compound & symmetry & functional & result \\
\hline
SmAlO3 & Pnma & r2SCAN+rVV10 & maximum M2 (longitudinal acoustic mode) 0.44 10⁻¹⁵ s³/kg; maximum n⁷p²/(ρv) for Brillouin scattering 40.4 10⁻⁹ m² s/kg; pressure dependence of the mean index of refraction d⟨n⟩/dP 0.99 10⁻³ per GPa; max. stress optical coefficient (SOC) 2.55 per TPa \\
CF-type monocalcium aluminate & - & DFT (r2SCAN) & maximum M2 (longitudinal acoustic mode) 0.24 10⁻¹⁵ s³/kg; maximum n⁷p²/(ρv) for Brillouin scattering 2.5 10⁻⁹ m² s/kg; pressure dependence of the mean index of refraction d⟨n⟩/dP -0.51 10⁻³ per GPa; max. stress optical coefficient (SOC) 1.90 per TPa \\
SrCu2GeSe4 & Ama2 & r2SCAN+rVV10 & maximum M2 (longitudinal acoustic mode) 36.39 10⁻¹⁵ s³/kg; maximum n⁷p²/(ρv) for Brillouin scattering 1506.7 10⁻⁹ m² s/kg; pressure dependence of the mean index of refraction d⟨n⟩/dP 8.26 10⁻³ per GPa; max. stress optical coefficient (SOC) 28.8 per TPa \\
Ba5Sb2O2 & P4/mmm & r2SCAN+rVV10 & maximum M2 (longitudinal acoustic mode) 33.16 10⁻¹⁵ s³/kg; maximum n⁷p²/(ρv) for Brillouin scattering 1082 10⁻⁹ m² s/kg; pressure dependence of the mean index of refraction d⟨n⟩/dP 16.58 10⁻³ per GPa; max. stress optical coefficient (SOC) 25.93 per TPa \\
silver orthoborate & R-3c & r2SCAN+rVV10 & maximum M2 (longitudinal acoustic mode) 16.06 10⁻¹⁵ s³/kg; maximum n⁷p²/(ρv) for Brillouin scattering 221 10⁻⁹ m² s/kg; pressure dependence of the mean index of refraction d⟨n⟩/dP 13.73 10⁻³ per GPa \\
Cu2AlBSe4 & I-4 & r2SCAN+rVV10 & maximum M2 (longitudinal acoustic mode) 12.16 10⁻¹⁵ s³/kg; maximum n⁷p²/(ρv) for Brillouin scattering 200.6 10⁻⁹ m² s/kg; pressure dependence of the mean index of refraction d⟨n⟩/dP -0.85 10⁻³ per GPa; max. stress optical coefficient (SOC) 26.6 per TPa \\
zircon-type NbBO4 & - & r2SCAN+rVV10 & maximum M2 (longitudinal acoustic mode) 0.84 10⁻¹⁵ s³/kg; maximum n⁷p²/(ρv) for Brillouin scattering 126 10⁻⁹ m² s/kg; pressure dependence of the mean index of refraction d⟨n⟩/dP -1.55 10⁻³ per GPa; max. stress optical coefficient (SOC) 7.81 per TPa \\
AgMgGaSe3 & Cm & r2SCAN+rVV10 & maximum M2 (longitudinal acoustic mode) 27.60 10⁻¹⁵ s³/kg; maximum n⁷p²/(ρv) for Brillouin scattering 108 10⁻⁹ m² s/kg; pressure dependence of the mean index of refraction d⟨n⟩/dP -3.37 10⁻³ per GPa; max. stress optical coefficient (SOC) 52.51 per TPa \\
anti-K2NiF4-type Ca4Bi2O & - & r2SCAN+rVV10 & maximum M2 (longitudinal acoustic mode) 7.30 10⁻¹⁵ s³/kg; maximum n⁷p²/(ρv) for Brillouin scattering 257 10⁻⁹ m² s/kg; pressure dependence of the mean index of refraction d⟨n⟩/dP 1.73 10⁻³ per GPa; max. stress optical coefficient (SOC) 17.22 per TPa \\
α-lanthanum(III) sulfide & - & r2SCAN+rVV10 & maximum M2 (longitudinal acoustic mode) 11.14 10⁻¹⁵ s³/kg; maximum n⁷p²/(ρv) for Brillouin scattering 410.8 10⁻⁹ m² s/kg; pressure dependence of the mean index of refraction d⟨n⟩/dP 11.52 10⁻³ per GPa; max. stress optical coefficient (SOC) 10 per TPa \\
Li2ZrTeO6 & R3 & r2SCAN+rVV10 & maximum M2 (longitudinal acoustic mode) 1.54 10⁻¹⁵ s³/kg; maximum n⁷p²/(ρv) for Brillouin scattering 18.9 10⁻⁹ m² s/kg; pressure dependence of the mean index of refraction d⟨n⟩/dP -0.63 10⁻³ per GPa; max. stress optical coefficient (SOC) 5.82 per TPa \\
indium gallium zinc oxide & R3m & r2SCAN+rVV10 & maximum M2 (longitudinal acoustic mode) 1.95 10⁻¹⁵ s³/kg; maximum n⁷p²/(ρv) for Brillouin scattering 67.0 10⁻⁹ m² s/kg; pressure dependence of the mean index of refraction d⟨n⟩/dP -3.37 10⁻³ per GPa; max. stress optical coefficient (SOC) 5.35 per TPa \\
lithium metathiogermanate & Cc & r2SCAN+rVV10 & maximum M2 (longitudinal acoustic mode) 13.42 10⁻¹⁵ s³/kg; maximum n⁷p²/(ρv) for Brillouin scattering 375.9 10⁻⁹ m² s/kg; pressure dependence of the mean index of refraction d⟨n⟩/dP 14.41 10⁻³ per GPa; max. stress optical coefficient (SOC) 23.2 per TPa \\
weberite-type Y3TaO7 & C2221 & r2SCAN+rVV10 & maximum M2 (longitudinal acoustic mode) 1.60 10⁻¹⁵ s³/kg; maximum n⁷p²/(ρv) for Brillouin scattering 93.0 10⁻⁹ m² s/kg; pressure dependence of the mean index of refraction d⟨n⟩/dP 2.61 10⁻³ per GPa; max. stress optical coefficient (SOC) 4.77 per TPa \\
CaPo & Fm-3m & r2SCAN+rVV10 & maximum M2 (longitudinal acoustic mode) 9.00 10⁻¹⁵ s³/kg; maximum n⁷p²/(ρv) for Brillouin scattering 262.8 10⁻⁹ m² s/kg; max. stress optical coefficient (SOC) 8.30 per TPa \\
Cu2CdSiSeS3 & Cm & r2SCAN+rVV10 & maximum M2 (longitudinal acoustic mode) 12.96 10⁻¹⁵ s³/kg; maximum n⁷p²/(ρv) for Brillouin scattering 399.6 10⁻⁹ m² s/kg; pressure dependence of the mean index of refraction d⟨n⟩/dP -0.24 10⁻³ per GPa; max. stress optical coefficient (SOC) 36.6 per TPa \\
BiTiNbO6 & P1 & r2SCAN+rVV10 & maximum M2 (longitudinal acoustic mode) 5.04 10⁻¹⁵ s³/kg; maximum n⁷p²/(ρv) for Brillouin scattering 336 10⁻⁹ m² s/kg; pressure dependence of the mean index of refraction d⟨n⟩/dP 3.30 10⁻³ per GPa; max. stress optical coefficient (SOC) 17.31 per TPa \\